Calculated properties

| Formula | Symmetry | System | Method | V/N [A^3/atom] |
|---|---|---|---|---|
| BaMg1.5Ag0.5Ge2 | I4/mmm | random alloy | r2SCAN | 24.2 |